First-principles data

r²SCAN+rVV10 gives the band of the torsion of OH bonded to Mo (mixed with the bend of OH bonded to Mo; one mode per cell) at the reacting site after the step O-MoO2Cl* + H2O → O-MoO2(OH)* + HCl (earlier: MoO2Cl2 binds at O-H and loses Cl as HCl) on amorphous InGaZnO4 surface with 6.9 OH groups per nm² (cell covering 1.2 square nanometres) (remark: one small patch, and a learned potential made the glass; the product may have lower forms) a relative weight of the specified vibration in the band of 42 %.